| compound | symmetry | system | functional | remark | highest-frequency Γ mode without LO–TO splitting [1/cm] |
|---|---|---|---|---|---|
| monoclinic Ga₄Al₄NP₇ | #8 | - | GFN1-xTB (tight binding) | without LO-TO splitting | 415 |
| rhombohedral HfZr₄O₁₀ | #166 | - | MACE-MPA-0 (machine-learned potential) | without LO-TO splitting | 631 |
| tetragonal MoAl₂ | #123 | under biaxial strain of +1.5% in the (001) plane | DFT (PBEsol) | without LO-TO splitting | 363 |
| rhombohedral Li₂GaAlGe₂ | #160 | shear strain of +5.4% between the [112̄0] and [0001] directions | DFT (PBE) | without LO-TO splitting | 358 |